When F on O's site next to a vacancy of Y in cubic Y2O3 (Ia-3) (charge -1, spin 1/2, on the Y site with 6 O at a mean 2.28 Å, about C1 symmetry) is calculated with r²SCAN on HSE06 geometries (remark: this charge is never the stable one), the total spin-up minus spin-down population of the F atoms is 0.00 electrons, the total spin-up minus spin-down population of the O atoms is 1.03 electrons and the total spin-up minus spin-down population of the Y atoms is -0.03 electrons.
When the F(O)-W(Hf) associate in HfZrO4 (Pc, #7) (polar orthorhombic phase, Hf and Zr in alternate (001) planes, charge -1, spin 1, on the O site with 2 Hf and 1 Zr at a mean 2.11 Å, about C1 symmetry) is calculated with DFT-HSE06, the total spin-up minus spin-down population of the F atoms is 0.04 electrons, the total spin-up minus spin-down population of the Hf atoms is 0.04 electrons, the total spin-up minus spin-down population of the O atoms is 0.38 electrons, the total spin-up minus spin-down population of the W atoms is 1.58 electrons and the total spin-up minus spin-down population of the Zr atoms is -0.05 electrons.
We ran DFT-HSE06 on Mg on Ga's site next to interstitial F in wurtzite GaN (P63mc) (charge -1, spin 1/2, about Cs symmetry) and found that its total spin-up minus spin-down population of the F atoms is 0.07 electrons, its total spin-up minus spin-down population of the Ga atoms is -0.01 electrons, its total spin-up minus spin-down population of the Mg atoms is 0.00 electrons and its total spin-up minus spin-down population of the N atoms is 0.94 electrons.
When the Ge(Zr)-F(i) associate in m-ZrO2 (0 charge state, S = 1/2, symmetry close to C1) is calculated with PBEsol on HSE06 geometries (remark: a lower, rearranged state exists), the total spin-up minus spin-down population of the F atoms is 0.00 electrons, the total spin-up minus spin-down population of the Ge atoms is 0.00 electrons, the total spin-up minus spin-down population of the O atoms is 1.02 electrons and the total spin-up minus spin-down population of the Zr atoms is -0.02 electrons.